Computed values

orthorhombic HfV3Si8 (space group Amm2), +1.5% uniaxial strain along [001]
functional: rSCAN
density of states within about 0.4 eV of the Fermi level: 0.467 states/eV per atom

hexagonal TaNb5C6 (space group P-6), +2% biaxial strain in the (0001) plane, other dimensions held
functional: DFT (r2SCAN)
density of states within about 0.4 eV of the Fermi level: 0.493 states/eV per atom
energy relative to the unstrained cell: 14.47 meV/atom
mean in-plane stress, positive in tension: 9.382 GPa

orthorhombic PdGe (space group Pnma), on the lattice of NiGe
functional: DFT-PBEsol
density of states within about 0.4 eV of the Fermi level: 0.219 states/eV per atom

hexagonal Ta5HfN6 (space group P-62m)
functional: DFT (r2SCAN)
density of states within about 0.4 eV of the Fermi level: 0.131 states/eV per atom

monoclinic IrV2NbO8 (space group C2/m)
functional: SCAN
density of states within about 0.4 eV of the Fermi level: 0.288 states/eV per atom
spin polarisation near the Fermi level: 93.95 %
largest spin moment on one atom: 1.153 μB

orthorhombic NbTiO4 (space group Pmn21)
functional: r²SCAN+rVV10
remark: doubtful
density of states within about 0.4 eV of the Fermi level: 0.387 states/eV per atom

Cr2AgTe4 (space group Fd-3m), +1% biaxial strain in the (001) plane
functional: vdW-DF-cx
density of states within about 0.4 eV of the Fermi level: 0.326 states/eV per atom
spin polarisation near the Fermi level: 37.33 %
largest spin moment on one atom: 2.921 μB

orthorhombic NbVW2Ge4Si4 (space group Pmmm), +6.75% shear strain between [010] and [100]
functional: DFT-PBEsol
density of states within about 0.4 eV of the Fermi level: 0.302 states/eV per atom

tetragonal La2CoIn5Ga5 (space group I-4m2), +1% biaxial strain in the (100) plane
functional: DFT-PBEsol
density of states within about 0.4 eV of the Fermi level: 0.399 states/eV per atom

HfCr2Ta3N6 (space group Pmm2)
functional: DFT (r2SCAN)
density of states within about 0.4 eV of the Fermi level: 0.355 states/eV per atom
spin polarisation near the Fermi level: 11.51 %
largest spin moment on one atom: 2.696 μB

Be12Ta (space group I4/mmm), +4.5% biaxial strain in the (100) plane, other dimensions held
functional: DFT-PBEsol
density of states within about 0.4 eV of the Fermi level: 0.201 states/eV per atom
mean in-plane stress, positive in tension: 13.89 GPa

monoclinic Ga4Al4N7As (space group Pm)
functional: PBEsol+D3(BJ)
density of states within about 0.4 eV of the Fermi level: 0.055 states/eV per atom